According to GGA-PBEsol, La5NO2Se2S2 (#12) has an average volume per atom of 22.1 A^3/atom.
According to GGA-PBEsol, HfTa3 (P4/mmm) has an average volume per atom of 18.4 A^3/atom.